| Crystal | Symmetry | Theory | Result |
|---|---|---|---|
| C12H18Br2 | P21/c | r2SCAN+rVV10 | C 2p orbital occupancy per atom 3.1; H 1s orbital occupancy per atom 0.7; normalized first moment of the occupied H 1s projected density of states about the VBM -4.51 eV; Br 4p orbital occupancy per atom 5.1; normalized first moment of the occupied Br 4p projected density of states about the VBM -1.65 eV |
| RbIF4 | C2/c | r2SCAN meta-GGA | electron density-of-states effective mass 2.5 m_e; CB effective density of states at 300 K 9.7e+19 cm^-3; gap to the next-higher conduction band 0.11 eV; hole effective mass 5.1 m_e; DOS effective mass m*_DOS (holes) 12 m_e; VB effective density of states at 300 K 1.1e+21 cm^-3 |